Calculated properties

Task: estimate the r2SCAN+rVV10 result for C₁₂H₂₆Br₂CaN₆O₈ in P1̄.
Answer: elastic constant (C45) 5.3 GPa, elastic constant (C46) -3.5 GPa and elastic constant (C56) -1.7 GPa

Task: estimate the r²SCAN result for ZrNb3V8 in P3m1.
Answer: elastic constant (C11) 211 GPa, elastic constant (C12) 175 GPa, elastic constant (C13) 159 GPa, elastic constant (C33) 226 GPa, elastic constant (C44) 19.8 GPa and elastic constant (C14) 0.7 GPa